DFT results

Formula, Symmetry, Theory, Direct absorption onset at α = 1 μm⁻¹ [eV], Calculated absorption onset energy minus bandgap [eV], Direct absorption onset at α = 10 μm⁻¹ [eV], α_direct at λ = 589 nm [per μm], "Ideal solar cell efficiency η (thickness L = 0.5 μm, direct absorption) [%]"
LaScTeO6, "P-31c, no. 163", r²SCAN shifted to the HSE06 gap, 5.62, 0.31, 5.88, 0.00, 0.0
β-Tl2UO2(TeO3)2, -, r²SCAN+rVV10 shifted to the HSE06 gap, 3.40, 0.11, 4.14, 0.00, 1.5
Sc2Te5O13, "P-1, no. 2", r²SCAN+rVV10 shifted to the HSE06 gap, 4.26, 0.17, 4.61, 0.00, 0.0
Rb3NbS4, "Pnma, no. 62", r²SCAN+rVV10 shifted to the HSE06 gap, 3.59, 0.17, 3.72, 0.00, 0.9
C19H17BrO2, P21, r²SCAN+rVV10 shifted to the HSE06 gap, 4.18, 0.04, 4.19, 0.00, 0.0
SrCuAtO6, "P312, no. 149", r²SCAN shifted to the HSE06 gap, 2.83, 0.07, 2.97, 0.00, 6.3
TlP3O9, "Cc, no. 9", r²SCAN shifted to the HSE06 gap, 4.99, 0.19, 5.44, 0.00, 0.0
C12H18N2O3S, "P-1, no. 2", r²SCAN+rVV10 shifted to the HSE06 gap, 5.01, 0.04, 5.06, 0.00, 0.0
BaBi2Al2O7, "R32, no. 155", r²SCAN shifted to the HSE06 gap, 4.70, 0.14, 5.09, 0.00, 0.0
RbGe2N3, "Cmc21, no. 36", r²SCAN shifted to the HSE06 gap, 3.33, 0.58, 4.45, 0.00, 2.7
Ba3TiTa4O15, "P4/mbm, no. 127", r²SCAN shifted to the HSE06 gap, 3.92, 0.34, 4.13, 0.00, 0.1
Na2LaBiO4, P2/m, r²SCAN shifted to the HSE06 gap, 3.29, 0.54, 4.56, 0.00, 1.8